First-principles data

1. tetragonal AgPdMg2 (space group P4/mmm, #123), (110) in-plane biaxial strain of +3.6%, no out-of-plane cell relaxation: DFT (PBE) average nearest-neighbor distance ⟨dNN⟩ 2.822 Å, shortest Mg nearest-neighbour distance 2.782 Å, maximum first-shell Mg–neighbour separation r_max 3.713 Å
2. LiCu2F5 (space group Cmcm), +2.4% uniaxial strain along [001], other dimensions held: MACE-MPA-0 (machine-learned potential) strain energy 1.872 meV per atom, axial stress under uniaxial loading (tensile positive) 1.907 GPa
3. tetragonal MgSrBr4 (space group P4/mmm, #123): RPBE electron band mass 0.34 m_0
4. orthorhombic Fe2PtO4 (space group Imma, #74): PBE+U E_form -1.31 eV/atom
5. monoclinic InScY2N4 (space group P2/m, #10): DFT (PBEsol) K0 180 GPa
6. cubic CoRu (space group Pm-3m, #221): DFT (PBEsol) volume 12.0 Å3/atom
7. tetragonal Hf2GeSiTe2 (space group P-4m2, #115), under biaxial strain of +1% in the (001) plane: r2SCAN meta-GGA (remark: doubtful: it relaxed to a cell whose proportions differ from the given one's by over 8%) near-Fermi-level density of states (DOS, window half-width ≈ 0.2 eV) 0.208 states/eV per atom, strain energy 2.891 meV per atom, half-trace of the in-plane stress tensor (compression negative) 1.993 GPa
8. 2H-SiGe: optB88-vdW volume 21.8 Å3/atom